Sc3Cd2InO8 [Cm] by HSE (remark: doubtful: it includes the strain energy of another functional's geometry) → energy of formation -2.50 eV/atom
Hf3S5Te [R3] by PET-OMat-S+D3(BJ) (machine-learned potential) → energy of formation -1.55 eV/atom
Cu4MnNiGe2S8 [Amm2] by r²SCAN (remark: doubtful: it includes the strain energy of another functional's geometry) → energy of formation -0.51 eV/atom
Sc3Cu7Zn2 [R-3m] by GGA-PBEsol → energy of formation -0.24 eV/atom
A15 V3Pd [Pm-3n] by rev-vdW-DF2 → energy of formation -0.14 eV/atom
BaIrGe [P4/nmm] by HSE (remark: doubtful: it includes the strain energy of another functional's geometry) → energy of formation -0.70 eV/atom
Ta5Nb5C2N3 [P3m1] by GGA-PBEsol → energy of formation -0.82 eV/atom
AlNbO4 [P21212] by SCAN (remark: doubtful: it includes the strain energy of another functional's geometry) → energy of formation -3.11 eV/atom
In2GaP2As [I-4m2] by HSE → energy of formation -0.37 eV/atom
ordered ZrSe0.5Te1.5 [Pm], nanosheet, layer number N = 1 by r²SCAN (remark: doubtful: it includes the strain energy of another functional's geometry) → energy of formation -1.17 eV/atom
ScTeSe4 [C2/m], nanosheet, layer number N = 1 by SevenNet-l3i5 (machine-learned potential) (remark: doubtful: it includes the strain energy of another functional's geometry) → energy of formation -0.65 eV/atom
ordered Hf0.5Ti0.5VN2 [R3m] by HSE (remark: doubtful: it includes the strain energy of another functional's geometry) → energy of formation -1.35 eV/atom
Sc4SiTe3 [I4/mmm] by MACE-MPA-0 (machine-learned potential) → energy of formation -1.05 eV/atom
NbS2 [R3m], nanosheet, layer number N = 1 by TM (remark: doubtful: it includes the strain energy of another functional's geometry) → energy of formation -1.08 eV/atom
TaWMo3S10 [Cm], nanosheet, layer number N = 1 by r²SCAN+D3(BJ) → energy of formation -1.00 eV/atom
Sc4Li2Al3Ga [Amm2] by PET-OMAD-S (machine-learned potential) → energy of formation -0.28 eV/atom